Simulation summary

| Formula | System | Method | Remark | kt² [%] |
|---|---|---|---|---|
| wz-AlN:Ca,Sn with 16.7% Ca and 16.7% Sn as percentages of all cation sites | fully relaxed, single Al₃₂Ca₈Sn₈N₄₈ SQS | HSE06 hybrid DFT | the same calculation in r2SCAN+rVV10 missed its lab check | 6.6 |